## clean copper (111) versus OH-terminated amorphous SiO2 (4.1 OH/nm²), initial uptake of pentakis(dimethylamido)tantalum after the inhibitor acetylacetone (enol) (100 Pa; a layer with a one-molecule gap in each cell wherever it stays), precursor gas at 10 Pa
transition-state theory on rev-vdW-DF2//r2SCAN+rVV10 (no better than guessing on published processes) results
remark: this method missed its lab check on sticking probabilities; first steps on ideal surfaces, not a film's selectivity; one patch of a glass that a learned potential made; the slab has a lower form; this approach missed its lab check on selectivity; uptake on Cu(111) may be too high
log10 of the uptake rate ratio of Cu(111) to SiO2 at 150 °C: -0.9
log10 of the uptake rate ratio of Cu(111) to SiO2 at 250 °C: -1.8
log10 of the uptake rate ratio of Cu(111) to SiO2 at 350 °C: -2.3